Relaxed structures from a DFT study of CH3 adsorbed on Al/Ni-terminated NiAl(110) precovered with 3.0 Me-amd per nm²

They can include metastable forms and reference structures, such as a clean host or a free molecule. Learned potentials proposed many of the starting structures, and made any amorphous part.

A slab (Al56C21H48N10Ni56), relaxed in rev-vdW-DF2 with the first 56 atoms held:
191
Lattice="14.112 0 0 -4.704 11.6418 0 0 0 25" pbc="T T F"
Ni 0 0 6
Ni 7.056 0 6
Al 4.704 0.832 6
Al 11.76 0.832 6
Ni 2.352 1.663 6
Ni 9.408 1.663 6
Al 0 2.495 6
Al 7.056 2.495 6
Ni 4.704 3.326 6
Ni 11.76 3.326 6
Al 2.352 4.158 6
Al 9.408 4.158 6
Ni 0 4.989 6
Ni 7.056 4.989 6
Al -2.352 5.821 6
Al 4.704 5.821 6
Ni 2.352 6.652 6
Ni 9.408 6.652 6
Al 0 7.484 6
Al 7.056 7.484 6
Ni -2.352 8.316 6
Ni 4.704 8.316 6
Al 2.352 9.147 6
Al 9.408 9.147 6
Ni 0 9.979 6
Ni 7.056 9.979 6
Al -2.352 10.81 6
Al 4.704 10.81 6
Ni 3.528 0 8.037
Ni 10.584 0 8.037
Al 1.176 0.832 8.037
Al 8.232 0.832 8.037
Ni 5.88 1.663 8.037
Ni 12.936 1.663 8.037
Al 3.528 2.495 8.037
Al 10.584 2.495 8.037
Ni 1.176 3.326 8.037
Ni 8.232 3.326 8.037
Al -1.176 4.158 8.037
Al 5.88 4.158 8.037
Ni 3.528 4.989 8.037
Ni 10.584 4.989 8.037
Al 1.176 5.821 8.037
Al 8.232 5.821 8.037
Ni -1.176 6.652 8.037
Ni 5.88 6.652 8.037
Al 3.528 7.484 8.037
Al 10.584 7.484 8.037
Ni 1.176 8.316 8.037
Ni 8.232 8.316 8.037
Al -1.176 9.147 8.037
Al 5.88 9.147 8.037
Ni -3.528 9.979 8.037
Ni 3.528 9.979 8.037
Al 1.176 10.81 8.037
Al 8.232 10.81 8.037
Ni 7.079 0.015 10.011
Al 4.704 0.814 10.034
Al 11.756 0.813 10.03
Al 0.011 2.468 9.985
Al 7.068 2.505 10.029
Ni 7.079 5.023 10.005
Al 11.761 5.784 10.003
Al 7.066 7.482 9.994
Ni 4.72 8.333 10.005
Al 9.409 9.139 10.047
Ni 0.017 9.934 10.033
Al -2.338 10.79 9.994
Al 4.702 10.81 10.011
Ni 9.399 11.614 10.026
Ni 2.381 1.665 10.068
Ni 9.395 1.668 10.13
Ni 4.692 3.322 10.104
Ni 11.747 3.289 10.052
Al 2.398 4.168 10.131
Al 9.425 4.168 10.057
Ni 0.035 4.992 10.101
Al 4.696 5.811 10.087
Ni -2.369 8.247 10.084
Al 2.33 9.116 10.09
Ni 7.046 9.968 10.103
Ni 2.34 6.627 10.185
Ni 9.428 6.636 10.192
Al 0.019 7.464 10.158
Ni 12.954 1.613 11.895
Ni 5.884 1.684 11.898
Ni 1.118 3.235 11.906
Ni 8.26 3.36 11.918
Ni 5.976 6.741 11.919
Ni 8.153 8.322 11.888
Ni -3.504 10.019 11.897
Ni 3.575 10.057 11.912
Ni -1.188 11.567 11.919
Ni 5.865 11.612 11.883
Al -1.156 4.056 12.049
Ni 10.623 4.959 11.976
Ni -1.369 6.589 11.983
Al 1.195 10.854 12.048
Al 1.164 0.802 12.105
Al 5.981 4.193 12.075
Al 3.624 7.559 12.059
Al -1.183 9.12 12.083
Ni 3.653 4.963 12.184
Ni 1.23 8.289 12.23
Al 3.515 2.431 12.318
Al 1.202 5.751 12.313
Al 8.224 0.86 12.408
Al 10.59 2.411 12.352
Al 10.466 7.612 12.394
Al 8.232 10.787 12.403
Al 8.255 5.845 12.463
Al 5.878 9.188 12.498
C -2.017 5.226 13.637
H 11.053 5.116 14.006
H -1.621 6.204 13.986
H -1.427 4.471 14.185
N 4.019 4.776 14.154
N 1.137 8.175 14.218
N 8.302 1.345 14.345
N 10.509 2.07 14.318
N 3.639 2.502 14.261
N 1.01 5.86 14.252
H 3.11 0.491 14.355
H 6.24 1.044 14.351
H 12.594 2.18 14.38
H 1.163 3.781 14.374
N 8.571 5.954 14.434
N 10.304 7.519 14.381
N 5.984 9.639 14.432
H 1.772 10.152 14.409
N 8.115 10.575 14.381
H 5.228 6.487 14.47
H -2.353 9.015 14.503
H 3.987 9.05 14.495
H -3.936 10.9 14.453
H 7.016 4.566 14.557
H 3.481 6.746 14.63
C 4.293 6.03 14.845
C 3.976 3.651 14.867
C 0.972 7.042 14.894
C 3.408 1.298 15.047
C 9.398 1.746 14.993
C 0.978 4.638 15.046
C 1.199 9.412 14.988
C 7.044 1.244 15.079
C 11.744 2.192 15.085
C 9.478 6.709 15.062
C -2.798 8.241 15.147
C 7.046 10.151 15.064
C 9.307 10.967 15.127
C 7.704 5.094 15.236
C 4.763 9.395 15.195
H 0.196 9.845 15.174
H 13.955 0.37 15.488
H 0.001 4.47 15.538
H -1.981 7.575 15.488
H 4.308 0.94 15.58
H 6.783 2.185 15.593
H 11.788 3.13 15.671
H 4.371 10.318 15.661
H 7.049 0.422 15.82
H 11.886 1.348 15.779
H 2.594 1.434 15.784
H 8.269 4.317 15.781
H 1.75 4.632 15.832
H 4.359 5.932 15.94
H 7.093 5.667 15.956
H 4.892 8.624 15.976
H -3.208 8.75 16.032
H 1.719 9.293 15.955
H 9.504 10.31 15.987
C 4.327 3.639 16.343
C 0.751 7.057 16.392
C 9.418 1.823 16.505
H 5.264 4.181 16.527
C 9.618 6.65 16.569
C 7.05 10.217 16.577
H 4.451 2.617 16.713
H 0.159 6.19 16.71
H 0.225 7.963 16.713
H 9.956 2.719 16.847
H 10.665 6.463 16.848
H 9.95 0.953 16.924
H 8.413 1.834 16.934
H 1.712 7.016 16.935
H 3.545 4.118 16.954
H 8.999 5.872 17.021
H 9.334 7.614 17.023
H 7.453 9.276 16.992
H 6.038 10.335 16.979
H 7.671 11.037 16.955

A slab (Al56C21H48N10Ni56), relaxed in rev-vdW-DF2 with the first 56 atoms held:
191
Lattice="14.112 0 0 -4.704 11.6418 0 0 0 25" pbc="T T F"
Ni 0 0 6
Ni 7.056 0 6
Al 4.704 0.832 6
Al 11.76 0.832 6
Ni 2.352 1.663 6
Ni 9.408 1.663 6
Al 0 2.495 6
Al 7.056 2.495 6
Ni 4.704 3.326 6
Ni 11.76 3.326 6
Al 2.352 4.158 6
Al 9.408 4.158 6
Ni 0 4.989 6
Ni 7.056 4.989 6
Al -2.352 5.821 6
Al 4.704 5.821 6
Ni 2.352 6.652 6
Ni 9.408 6.652 6
Al 0 7.484 6
Al 7.056 7.484 6
Ni -2.352 8.316 6
Ni 4.704 8.316 6
Al 2.352 9.147 6
Al 9.408 9.147 6
Ni 0 9.979 6
Ni 7.056 9.979 6
Al -2.352 10.81 6
Al 4.704 10.81 6
Ni 3.528 0 8.037
Ni 10.584 0 8.037
Al 1.176 0.832 8.037
Al 8.232 0.832 8.037
Ni 5.88 1.663 8.037
Ni 12.936 1.663 8.037
Al 3.528 2.495 8.037
Al 10.584 2.495 8.037
Ni 1.176 3.326 8.037
Ni 8.232 3.326 8.037
Al -1.176 4.158 8.037
Al 5.88 4.158 8.037
Ni 3.528 4.989 8.037
Ni 10.584 4.989 8.037
Al 1.176 5.821 8.037
Al 8.232 5.821 8.037
Ni -1.176 6.652 8.037
Ni 5.88 6.652 8.037
Al 3.528 7.484 8.037
Al 10.584 7.484 8.037
Ni 1.176 8.316 8.037
Ni 8.232 8.316 8.037
Al -1.176 9.147 8.037
Al 5.88 9.147 8.037
Ni -3.528 9.979 8.037
Ni 3.528 9.979 8.037
Al 1.176 10.81 8.037
Al 8.232 10.81 8.037
Ni 7.079 0.016 10.011
Al 4.704 0.814 10.034
Al 11.756 0.813 10.03
Al 0.011 2.468 9.986
Al 7.068 2.505 10.029
Ni 7.079 5.023 10.005
Al 11.761 5.783 10.003
Al 7.066 7.482 9.994
Ni 4.72 8.333 10.005
Al 9.409 9.139 10.047
Ni 0.017 9.934 10.033
Al -2.338 10.79 9.994
Al 4.702 10.81 10.011
Ni 9.399 11.614 10.026
Ni 2.381 1.665 10.068
Ni 9.395 1.669 10.129
Ni 4.692 3.322 10.104
Ni 11.747 3.289 10.052
Al 2.398 4.168 10.131
Al 9.425 4.168 10.057
Ni 0.035 4.992 10.101
Al 4.696 5.811 10.087
Ni -2.369 8.247 10.084
Al 2.33 9.116 10.09
Ni 7.046 9.968 10.103
Ni 2.34 6.627 10.185
Ni 9.428 6.636 10.192
Al 0.019 7.464 10.158
Ni 12.954 1.614 11.896
Ni 5.884 1.684 11.897
Ni 1.118 3.235 11.906
Ni 8.261 3.36 11.918
Ni 5.976 6.741 11.919
Ni 8.153 8.322 11.888
Ni -3.504 10.019 11.897
Ni 3.575 10.057 11.912
Ni -1.188 11.567 11.919
Ni 5.864 11.612 11.883
Al -1.156 4.056 12.049
Ni 10.623 4.959 11.976
Ni -1.369 6.589 11.983
Al 1.195 10.854 12.048
Al 1.164 0.802 12.104
Al 5.981 4.193 12.075
Al 3.624 7.559 12.059
Al -1.183 9.12 12.083
Ni 3.653 4.963 12.184
Ni 1.23 8.289 12.23
Al 3.515 2.432 12.318
Al 1.203 5.751 12.313
Al 8.223 0.86 12.409
Al 10.589 2.412 12.353
Al 10.466 7.612 12.394
Al 8.232 10.787 12.403
Al 8.255 5.844 12.463
Al 5.878 9.188 12.497
C -2.017 5.228 13.637
H 11.053 5.119 14.007
H -1.62 6.206 13.986
H -1.428 4.472 14.186
N 4.023 4.775 14.154
N 1.138 8.175 14.218
H 6.239 1.052 14.349
N 8.301 1.346 14.345
N 10.508 2.07 14.318
N 3.639 2.502 14.261
N 1.01 5.86 14.252
H 3.114 0.49 14.353
H 12.593 2.186 14.38
H 1.162 3.782 14.374
N 8.57 5.954 14.434
N 10.303 7.52 14.381
N 5.984 9.639 14.431
H 1.773 10.152 14.409
N 8.115 10.575 14.38
H 5.228 6.49 14.456
H -2.341 9.004 14.501
H 3.988 9.046 14.495
H -3.936 10.896 14.453
H 7.031 4.549 14.554
H 3.483 6.741 14.643
C 4.301 6.029 14.844
C 3.976 3.65 14.867
C 0.973 7.043 14.893
C 3.407 1.297 15.046
C 9.397 1.746 14.994
C 0.978 4.638 15.045
C 1.2 9.413 14.988
C 7.043 1.246 15.079
C 11.743 2.193 15.086
C 9.474 6.714 15.063
C -2.797 8.239 15.148
C 7.046 10.152 15.063
C 9.307 10.967 15.126
C 7.706 5.091 15.235
C 4.764 9.395 15.194
H 0.197 9.846 15.174
H 13.957 0.371 15.484
H 0.001 4.47 15.538
H -1.988 7.567 15.498
H 4.305 0.94 15.582
H 6.784 2.187 15.595
H 11.784 3.131 15.674
H 4.369 10.318 15.658
H 7.045 0.422 15.817
H 11.888 1.349 15.778
H 2.59 1.431 15.78
H 8.274 4.327 15.793
H 1.75 4.632 15.832
H 7.08 5.663 15.944
H 4.385 5.928 15.937
H 4.894 8.626 15.978
H -3.206 8.758 16.028
H 1.72 9.293 15.954
H 9.502 10.312 15.988
C 4.322 3.639 16.345
C 0.752 7.057 16.392
C 9.418 1.825 16.505
H 5.271 4.162 16.527
C 9.605 6.666 16.57
C 7.047 10.22 16.577
H 4.424 2.618 16.721
H 0.162 6.19 16.711
H 0.225 7.963 16.713
H 9.938 2.733 16.845
H 9.971 0.968 16.924
H 8.414 1.815 16.937
H 10.645 6.446 16.856
H 1.713 7.019 16.935
H 3.55 4.14 16.951
H 8.959 5.914 17.029
H 9.354 7.644 17.013
H 7.437 9.275 16.995
H 6.035 10.351 16.975
H 7.676 11.034 16.955

A slab (Al56C21H48N10Ni56), relaxed in rev-vdW-DF2 with the first 56 atoms held:
191
Lattice="14.112 0 0 -4.704 11.6418 0 0 0 25" pbc="T T F"
Ni 0 0 6
Ni 7.056 0 6
Al 4.704 0.832 6
Al 11.76 0.832 6
Ni 2.352 1.663 6
Ni 9.408 1.663 6
Al 0 2.495 6
Al 7.056 2.495 6
Ni 4.704 3.326 6
Ni 11.76 3.326 6
Al 2.352 4.158 6
Al 9.408 4.158 6
Ni 0 4.989 6
Ni 7.056 4.989 6
Al -2.352 5.821 6
Al 4.704 5.821 6
Ni 2.352 6.652 6
Ni 9.408 6.652 6
Al 0 7.484 6
Al 7.056 7.484 6
Ni -2.352 8.316 6
Ni 4.704 8.316 6
Al 2.352 9.147 6
Al 9.408 9.147 6
Ni 0 9.979 6
Ni 7.056 9.979 6
Al -2.352 10.81 6
Al 4.704 10.81 6
Ni 3.528 0 8.037
Ni 10.584 0 8.037
Al 1.176 0.832 8.037
Al 8.232 0.832 8.037
Ni 5.88 1.663 8.037
Ni 12.936 1.663 8.037
Al 3.528 2.495 8.037
Al 10.584 2.495 8.037
Ni 1.176 3.326 8.037
Ni 8.232 3.326 8.037
Al -1.176 4.158 8.037
Al 5.88 4.158 8.037
Ni 3.528 4.989 8.037
Ni 10.584 4.989 8.037
Al 1.176 5.821 8.037
Al 8.232 5.821 8.037
Ni -1.176 6.652 8.037
Ni 5.88 6.652 8.037
Al 3.528 7.484 8.037
Al 10.584 7.484 8.037
Ni 1.176 8.316 8.037
Ni 8.232 8.316 8.037
Al -1.176 9.147 8.037
Al 5.88 9.147 8.037
Ni -3.528 9.979 8.037
Ni 3.528 9.979 8.037
Al 1.176 10.81 8.037
Al 8.232 10.81 8.037
Ni 7.073 0.01 10.028
Al 4.698 0.826 10.039
Al 11.747 0.824 10.009
Al 7.068 2.501 10.033
Al 9.405 4.154 10.032
Ni 7.037 4.986 10.026
Al -2.34 5.797 10.048
Al 4.722 5.837 10.016
Al 7.063 7.475 9.992
Ni 4.729 8.347 10.016
Al 2.351 9.15 9.998
Al 9.412 9.143 10.043
Ni -0.024 9.957 10.027
Al -2.353 10.803 10.004
Al 4.701 10.815 10.038
Ni 9.374 11.635 10.001
Ni 2.382 1.697 10.104
Ni 9.409 1.673 10.138
Al 0.026 2.495 10.083
Ni 4.716 3.327 10.147
Ni 11.741 3.308 10.088
Al 2.351 4.143 10.105
Ni 0.031 4.963 10.138
Ni 2.347 6.646 10.054
Ni 9.443 6.65 10.05
Al -0.013 7.465 10.094
Ni 7.053 9.966 10.119
Ni -2.336 8.282 10.214
Ni 5.928 1.649 11.888
Ni 12.865 1.58 11.914
Ni 8.224 3.332 11.93
Ni 10.523 4.941 11.945
Ni 3.633 5.03 11.896
Ni 5.923 6.711 11.908
Ni 8.172 8.283 11.881
Ni 1.234 8.359 11.919
Ni -3.524 10.009 11.887
Ni 3.503 9.982 11.902
Ni -1.205 11.606 11.921
Ni 5.897 11.629 11.888
Al 1.155 0.774 12.043
Ni -1.179 6.551 11.994
Ni 1.21 3.273 12.135
Al -1.188 4.075 12.143
Al 8.224 5.802 12.097
Al 3.593 7.517 12.066
Al 1.153 10.807 12.082
Al 1.276 5.852 12.256
Al 10.516 7.54 12.323
Al 8.233 0.809 12.381
Al 3.623 2.467 12.413
Al 5.923 4.183 12.384
Al -1.183 9.121 12.412
Al 5.865 9.172 12.417
Al 8.234 10.765 12.433
Al 10.547 2.419 12.472
C -1.567 5.358 13.806
H -1.223 6.417 13.922
N 1.074 3.402 14.095
H 11.528 5.289 14.215
N 1.586 5.649 14.181
H 6.29 0.457 14.349
H -0.279 1.823 14.252
N 5.531 4.279 14.33
N 10.625 7.719 14.299
H 3.29 0.509 14.411
N 8.297 0.983 14.351
N 10.331 2.107 14.44
N 4.139 2.417 14.368
H 6.392 6.179 14.368
H 8.619 7.161 14.397
H 1.84 7.71 14.352
N -1.454 8.874 14.381
H 3.899 9.222 14.427
N 5.961 9.536 14.366
N 8.127 10.388 14.393
H -0.884 4.787 14.453
H -3.957 10.874 14.462
H 12.178 3.028 14.627
H 0.227 10.089 14.603
H 1.344 1.418 14.789
C 0.595 2.221 14.794
C 1.412 4.472 14.804
C 4.885 3.329 15.009
C 1.927 6.812 14.987
C 9.507 7.153 15.049
C -2.45 8.214 14.988
C 7.044 9.942 15.039
C 7.115 0.538 15.074
C 3.738 1.229 15.118
C 9.302 1.514 15.051
C 6.138 5.374 15.079
C 4.75 9.258 15.128
C -0.446 9.495 15.237
C 9.329 10.682 15.167
C 11.418 2.591 15.278
H 9.686 6.102 15.355
H 2.965 6.774 15.367
H 2.541 11.186 15.545
H 4.594 0.726 15.591
H 7.068 5.067 15.595
H 4.798 8.284 15.652
H 6.8 1.258 15.845
H 11.912 1.778 15.842
H 0.289 2.415 15.835
H 5.447 5.804 15.826
H 1.244 6.938 15.847
H 0.178 8.762 15.774
H 9.641 9.836 15.797
H 9.204 11.569 15.814
H 2.998 1.448 15.908
H 9.254 7.742 15.946
H 4.532 10.042 15.871
H 11.094 3.371 15.992
H -0.9 10.172 15.982
C 1.589 4.4 16.306
C 5.035 3.304 16.515
C -2.374 8.003 16.486
C 9.261 1.47 16.564
H 1.871 3.394 16.634
H 2.373 5.094 16.631
C 7.008 9.893 16.551
H 6.099 3.338 16.796
H 0.663 4.686 16.833
H 11.14 7.143 16.803
H -1.336 7.824 16.794
H 8.635 0.652 16.934
H 6.591 8.936 16.898
H 6.352 10.687 16.943
H 10.264 1.356 16.991
H 4.579 2.426 16.978
H 8.849 2.415 16.962
H 4.568 4.199 16.956
H -2.726 8.889 17.042
H 7.994 10.026 17.002

A slab (Al56C21H48N10Ni56), relaxed in rev-vdW-DF2 with the first 56 atoms held:
191
Lattice="14.112 0 0 -4.704 11.6418 0 0 0 25" pbc="T T F"
Ni 0 0 6
Ni 7.056 0 6
Al 4.704 0.832 6
Al 11.76 0.832 6
Ni 2.352 1.663 6
Ni 9.408 1.663 6
Al 0 2.495 6
Al 7.056 2.495 6
Ni 4.704 3.326 6
Ni 11.76 3.326 6
Al 2.352 4.158 6
Al 9.408 4.158 6
Ni 0 4.989 6
Ni 7.056 4.989 6
Al -2.352 5.821 6
Al 4.704 5.821 6
Ni 2.352 6.652 6
Ni 9.408 6.652 6
Al 0 7.484 6
Al 7.056 7.484 6
Ni -2.352 8.316 6
Ni 4.704 8.316 6
Al 2.352 9.147 6
Al 9.408 9.147 6
Ni 0 9.979 6
Ni 7.056 9.979 6
Al -2.352 10.81 6
Al 4.704 10.81 6
Ni 3.528 0 8.037
Ni 10.584 0 8.037
Al 1.176 0.832 8.037
Al 8.232 0.832 8.037
Ni 5.88 1.663 8.037
Ni 12.936 1.663 8.037
Al 3.528 2.495 8.037
Al 10.584 2.495 8.037
Ni 1.176 3.326 8.037
Ni 8.232 3.326 8.037
Al -1.176 4.158 8.037
Al 5.88 4.158 8.037
Ni 3.528 4.989 8.037
Ni 10.584 4.989 8.037
Al 1.176 5.821 8.037
Al 8.232 5.821 8.037
Ni -1.176 6.652 8.037
Ni 5.88 6.652 8.037
Al 3.528 7.484 8.037
Al 10.584 7.484 8.037
Ni 1.176 8.316 8.037
Ni 8.232 8.316 8.037
Al -1.176 9.147 8.037
Al 5.88 9.147 8.037
Ni -3.528 9.979 8.037
Ni 3.528 9.979 8.037
Al 1.176 10.81 8.037
Al 8.232 10.81 8.037
Ni 7.079 0.015 10.011
Al 4.704 0.814 10.034
Al 11.756 0.813 10.03
Al 0.011 2.468 9.986
Al 7.068 2.505 10.029
Ni 7.079 5.023 10.005
Al 11.761 5.784 10.003
Al 7.066 7.482 9.994
Ni 4.72 8.333 10.005
Al 9.409 9.139 10.047
Ni 0.017 9.934 10.033
Al -2.338 10.79 9.994
Al 4.702 10.81 10.011
Ni 9.399 11.614 10.026
Ni 2.381 1.665 10.068
Ni 9.395 1.669 10.13
Ni 4.692 3.322 10.104
Ni 11.747 3.289 10.052
Al 2.398 4.168 10.131
Al 9.425 4.168 10.057
Ni 0.035 4.992 10.101
Al 4.696 5.811 10.087
Ni -2.369 8.247 10.084
Al 2.33 9.116 10.09
Ni 7.046 9.968 10.102
Ni 2.34 6.627 10.185
Ni 9.427 6.636 10.192
Al 0.019 7.464 10.158
Ni 12.954 1.613 11.896
Ni 5.884 1.684 11.897
Ni 1.118 3.235 11.906
Ni 8.26 3.36 11.918
Ni 5.976 6.741 11.919
Ni 8.153 8.323 11.888
Ni -3.504 10.019 11.897
Ni 3.576 10.057 11.912
Ni -1.188 11.567 11.919
Ni 5.865 11.612 11.884
Al -1.156 4.056 12.049
Ni 10.623 4.959 11.976
Ni -1.37 6.589 11.983
Al 1.194 10.853 12.048
Al 1.164 0.802 12.105
Al 5.981 4.193 12.075
Al 3.624 7.559 12.059
Al -1.184 9.12 12.084
Ni 3.653 4.963 12.184
Ni 1.23 8.288 12.23
Al 3.515 2.432 12.318
Al 1.203 5.751 12.313
Al 8.223 0.859 12.408
Al 10.589 2.412 12.352
Al 10.465 7.612 12.393
Al 8.232 10.787 12.404
Al 8.255 5.844 12.463
Al 5.878 9.188 12.499
C -2.017 5.228 13.637
H 11.054 5.117 14.005
H -1.622 6.206 13.987
H -1.427 4.473 14.185
N 4.02 4.776 14.154
N 1.137 8.174 14.218
N 8.3 1.345 14.344
N 10.507 2.072 14.318
N 3.639 2.502 14.261
N 1.01 5.859 14.252
H 3.112 0.491 14.355
H 6.24 1.035 14.351
H 12.592 2.178 14.381
H 1.162 3.78 14.374
N 8.569 5.953 14.433
N 10.302 7.518 14.38
N 5.985 9.639 14.433
H 1.774 10.15 14.409
N 8.115 10.577 14.382
H 5.227 6.489 14.465
H -2.369 9.029 14.504
H 3.989 9.047 14.495
H -3.938 10.911 14.456
H 6.998 4.584 14.559
H 3.481 6.745 14.635
C 4.295 6.03 14.845
C 3.975 3.651 14.867
C 0.972 7.041 14.893
C 3.408 1.298 15.048
C 9.396 1.747 14.993
C 0.977 4.637 15.045
C 1.2 9.411 14.988
C 7.043 1.241 15.079
C 11.742 2.194 15.086
C 9.479 6.706 15.061
C -2.804 8.247 15.146
C 7.047 10.152 15.065
C 9.304 10.974 15.129
C 7.699 5.098 15.236
C 4.765 9.393 15.196
H 0.197 9.845 15.174
H 13.948 0.377 15.49
H 0 4.469 15.538
H -1.979 7.587 15.48
H 4.307 0.941 15.582
H 6.777 2.184 15.587
H 11.787 3.135 15.668
H 4.371 10.315 15.662
H 7.052 0.423 15.824
H 2.592 1.433 15.783
H 11.881 1.353 15.783
H 8.258 4.309 15.77
H 1.749 4.631 15.832
H 4.368 5.932 15.939
H 7.101 5.673 15.966
H 4.893 8.621 15.977
H -3.217 8.747 16.036
H 1.719 9.291 15.955
H 9.504 10.318 15.989
C 4.324 3.64 16.344
C 0.749 7.056 16.392
C 9.414 1.825 16.505
H 5.264 4.177 16.528
C 9.621 6.641 16.567
C 7.051 10.219 16.578
H 4.441 2.619 16.717
H 0.157 6.189 16.709
H 0.224 7.963 16.713
H 9.965 2.712 16.848
H 10.673 6.489 16.847
H 9.929 0.946 16.926
H 8.407 1.853 16.931
H 1.71 7.014 16.936
H 3.544 4.126 16.953
H 9.03 5.838 17.013
H 9.303 7.591 17.029
H 7.467 9.284 16.994
H 6.039 10.325 16.982
H 7.662 11.048 16.954
